Computed values

With PBEsol, we obtain for tetragonal NbCu$_2$ intermetallic (space group I4/mmm) a bulk modulus of 174 GPa.

Calculations on tetragonal PdNi$_2$Al intermetallic (space group P4/mmm) with HSE06 yield a bulk modulus of 155 GPa.